C-substituted AlP (F-43m, 1.56% C occupancy on the Al site, 3.8×10²⁰ cm⁻³), periodic array of neutral dopants, at the undoped r2SCAN lattice, site symmetry -43m
functional: r²SCAN
remark: not checked against measurements
mean nearest-neighbor distance of C: 2.043 Å
displacement of C from the lattice site: 0.00 Å
magnetic moment per dopant: 0.81 μB
mean nearest-neighbor distance of the replaced atom in the undoped host: 2.372 Å